Computed values

r²SCAN+rVV10 run on monoclinic Hg₃Rh₂S₆ [C2/m] finished: net magnetic moment μ = 0.00 μ_B/atom
r²SCAN+rVV10 run on tetragonal NbTe₄ [P4/mcc] finished: net magnetic moment μ = 0.00 μ_B/atom
r²SCAN+U run on tetragonal RbFePdF₆ [I4̄] finished: net magnetic moment μ = 0.00 μ_B/atom
r²SCAN run on monoclinic CaBeSiO₄ [Cc] finished: net magnetic moment μ = 0.00 μ_B/atom
r²SCAN run on CsCl-type RuAl finished: net magnetic moment μ = 0.00 μ_B/atom
r²SCAN+U+rVV10 run on monoclinic Li₁₃Cr₅O₁₈ [Cm] (remark: the magnetic order is undecided) finished: net magnetic moment μ = 0.19 μ_B/atom
HSE run on ZnGeO₃ ilmenite finished: net magnetic moment μ = 0.00 μ_B/atom
r²SCAN run on orthorhombic SrHgSiTe₄ [I222] finished: net magnetic moment μ = 0.00 μ_B/atom
r²SCAN run on tetragonal GdLuAl₂ [P4/mmm] finished: net magnetic moment μ = 1.79 μ_B/atom
HSE run on monoclinic Dy₂CoTcO₆ [P2₁/c] (remark: 4f moments left out) finished: net magnetic moment μ = 0.60 μ_B/atom
r²SCAN+rVV10 run on Mn6PtSn6 [Amm2] finished: net magnetic moment μ = 0.56 μ_B/atom
r²SCAN run on tetragonal RbCuF₄ [P4/mbm] finished: net magnetic moment μ = 0.00 μ_B/atom
r²SCAN run on Li7GaSi [P3m1] finished: net magnetic moment μ = 0.00 μ_B/atom
r²SCAN run on orthorhombic Pa₂Ru₅B₄ [Fmmm] finished: net magnetic moment μ = 0.00 μ_B/atom
r²SCAN run on orthorhombic Sr₂Fe₃As₄ [Ccce] finished: net magnetic moment μ = 0.27 μ_B/atom
r²SCAN run on hexagonal MgCo₆Ge₆ [P6/mmm] finished: net magnetic moment μ = 0.00 μ_B/atom
r²SCAN run on cubic Cs₂RbCoF₆ [Fm3̄m] finished: net magnetic moment μ = 0.00 μ_B/atom
GGA-PBEsol run on orthorhombic RaCrSe₃ [Pnma] finished: net magnetic moment μ = 0.00 μ_B/atom
r²SCAN+rVV10 run on rhombohedral Cs₃Lu₂Cl₉ [R3m] finished: net magnetic moment μ = 0.00 μ_B/atom
r²SCAN+rVV10 run on tetragonal La₂SnSb₄ [P4̄m2] finished: net magnetic moment μ = 0.00 μ_B/atom
r²SCAN+U run on flinkite (Mn₃(AsO₄)(OH)₄) finished: net magnetic moment μ = 0.00 μ_B/atom
r²SCAN run on trigonal Cd₂Os(CN)₆ [P3̄1m] finished: net magnetic moment μ = 0.00 μ_B/atom
r²SCAN run on cubic CaGdRuH₆ [F4̄3m] finished: net magnetic moment μ = 0.81 μ_B/atom
r²SCAN+U run on orthorhombic RbMnF₅ [Immm] finished: net magnetic moment μ = 0.00 μ_B/atom
r²SCAN run on tetragonal Mg₃Zr₄In₁₃ [P4/m] finished: net magnetic moment μ = 0.00 μ_B/atom
GGA-PBE run on orthorhombic OsTa₄VO₃ [Amm2] finished: net magnetic moment μ = 0.00 μ_B/atom
r²SCAN run on trigonal U₃ZrN₄S₂ [P3̄m1] (remark: the magnetic order is undecided) finished: net magnetic moment μ = 0.00 μ_B/atom
r²SCAN run on LiFe3O5 [P1] finished: net magnetic moment μ = 0.00 μ_B/atom
GGA-PBEsol run on tetragonal Zn₄Ni₂GeO₈ [I4/mmm] finished: net magnetic moment μ = 0.00 μ_B/atom
r²SCAN run on orthorhombic RbLiSi₂O₅ [Pca2₁] finished: net magnetic moment μ = 0.00 μ_B/atom
PBE0 run on rhombohedral BaHfF₆ [R3̄] finished: net magnetic moment μ = 0.00 μ_B/atom
r²SCAN run on cubic Mn₂RuRh [Fm3̄m] finished: net magnetic moment μ = 0.00 μ_B/atom